Calculated properties

alpha-CoV2O6 (C2/m), gap: HSE06, wavelength: 285, period: 115, width: 34, height: 172 | Meep, on r2SCAN+U with the gap of HSE06 | wire-grid ER (285 nm) 28.4 dB | optical transmittance of the wire grid at a wavelength of 285 nm 39 %